First-principles data

[r²SCAN] Sc4CNO2 (space group I4/mmm): phonon-limited resistivity at 300 K = 14.9 μΩ cm
[r²SCAN] TaZrCN (space group Pmm2): phonon-limited resistivity at 300 K = 28.2 μΩ cm
[r²SCAN] LaCoSi3 (space group I4mm): phonon-limited resistivity at 300 K = 28.1 μΩ cm
[r²SCAN] intermetallic MoNi2 (space group Cmcm): phonon-limited resistivity at 300 K = 16.8 μΩ cm
[r²SCAN] intermetallic Cu5Ag (space group P-6m2): phonon-limited resistivity at 300 K = 2.9 μΩ cm
[PBEsol] intermetallic Y2CuGa (space group P4/mmm): phonon-limited resistivity at 300 K = 46.1 μΩ cm
[r²SCAN] titanium zirconium nitride (Ti2Zr4N3) (space group Cm), at the lattice parameters of Ti2Nb4N3: phonon-limited resistivity at 300 K = 123.5 μΩ cm
[r²SCAN] intermetallic Zr2PdNi3In2 (space group P-4m2): phonon-limited resistivity at 300 K = 68.3 μΩ cm
[PBEsol] intermetallic BaPdAg2 (space group R-3m) (remark: doubtful): phonon-limited resistivity at 300 K = 22.9 μΩ cm
[PBEsol] V3Mo2 (space group R-3m): phonon-limited resistivity at 300 K = 11.6 μΩ cm
[r²SCAN] zirconium tungsten nitride (Zr2W3N5) (space group P-6m2): phonon-limited resistivity at 300 K = 54.8 μΩ cm
[PBEsol] Zr2CuP (space group Amm2): phonon-limited resistivity at 300 K = 29.1 μΩ cm